Computed values

compound & symmetry & case & functional & work function [eV] \\
\hline
V2Cr2SiB6 & Cmmm & (081) surface, no spin & r²SCAN & 4.65 \\
TaAu2 & Cmcm, no. 63 & (010)-oriented surface & r²SCAN+rVV10 & 4.82 \\
Pd4Zn2As & P4/mmm, no. 123 & (113)-oriented surface & r²SCAN & 4.73 \\
LiHg2 & P6_222, no. 180 & (0001)-oriented surface & r²SCAN & 3.83 \\
HfTi2Nb3 & Cmmm, no. 65 & (151)-oriented surface & GGA-PBEsol & 4.09 \\
Ac2InGe2 & P4/mbm & (110) surface & GGA-PBEsol & 3.22 \\
NbPtGe & Pnma, no. 62 & (112)-oriented surface & r²SCAN & 4.78 \\
V3ON & R-3, no. 148 & (10-17)-oriented surface & r²SCAN & 3.81 \\
DyTaN2 & P63/mmc & (10-11) surface & r²SCAN & 3.24 \\
YAlSi & P6_3/mmc, no. 194 & (11-20)-oriented surface & r²SCAN & 4.14 \\
Tc5Si3 & I4/mcm, no. 140 & (112)-oriented surface & GGA-PBEsol & 4.79 \\
CsCl-type LiAg & Pm-3m & (111) surface & r²SCAN & 3.40 \\
CuZnS2 & R3m, no. 160 & (11-20)-oriented surface & r²SCAN & 5.49 \\
ThTe2S & Cmcm & (021) surface & r²SCAN+rVV10 & 5.31 \\